crystal & space group & functional & result \\
\hline
GaSnTaS$_{5}$ & P2$_{1}$/c, no. 14 & r2SCAN+rVV10 & mass density 4.89 g cm⁻³; decomposition energy (negative if stable) 49 meV per atom; cohesive energy E$_{c}$ 4.60 eV/atom \\
CuMgFeTiO$_{5}$ & P2$_{1}$, no. 4 & r2SCAN+U & calculated direct band gap 1.40 eV \\